Simulation summary

CrPTa (Pnma, No. 62); DFT-r2SCAN; shear modulus G: 140 GPa; Young modulus: 349 GPa; ν: 0.25; ρ: 10.9 g/cc; bulk modulus (K): 233 GPa; universal elastic anisotropy (A_U): 0.24
BaCu2(PO4)2·H2O (P212121); r²SCAN+U; AFM ordering temperature (T_N): 7.7 K; molecular-field ordering temperature: 22 K; Curie-Weiss temperature θ_CW: -23 K; magnon bandwidth: 13 meV; maximum magnon velocity v_max: 4.5 km s⁻¹
Al₃Ni₄Si (R3, No. 146); DFT-r2SCAN; unscreened free-carrier plasma energy ħω_p: 4.13 eV; smallest eigenvalue of the unscreened plasma frequency tensor: 4.05 eV; ħω of the lowest plasmon: 19.70 eV; fraction of incident sunlight absorbed by an opaque specimen: 48 %; visible transmittance T_vis at a film thickness of 10 nm: 22 %; width of the photon-energy range with hyperbolic dispersion: 0.00 eV
GeO₁₂Rb₂W₃ (C2, No. 5); DFT-r2SCAN; shortest W–O bond length: 1.80 Å; shortest Ge–O bond length: 1.87 Å; shortest Rb–O bond length: 2.91 Å
Cl₅CsIn₂Mn (I4/mcm, No. 140); r²SCAN+U+rVV10; EFG V_zz (Cs): -0.52 ×10²¹ V/m²; asymmetry parameter of the electric field gradient at Cs: 0.00; Cs quadrupolar coupling magnitude: 0.043 MHz; highest-frequency Cs NQR line: 0.009 MHz; EFG V_zz (Mn): -1.77 ×10²¹ V/m²; asymmetry parameter of the electric field gradient at Mn: 0.00
CaGe₂O₅ (Pbam, No. 55); GW (G₀W₀@r²SCAN); calculated smallest direct gap: 5.72 eV; quasiparticle renormalization factor Z at the VBM: 0.79; quasiparticle weight at the conduction band minimum: 0.84; calculated energy gap including spin-orbit interaction: 5.72 eV; calculated lowest direct bandgap including spin-orbit interaction: 5.72 eV
AsCo₃ (Cmcm, No. 63); DFT-r2SCAN; mean atomic volume: 12.0 Å3/atom
La5CoIn (P4/mmm); DFT-r2SCAN; In quadrupolar coupling magnitude: 15.7 MHz; highest-frequency In NQR line: 2.62 MHz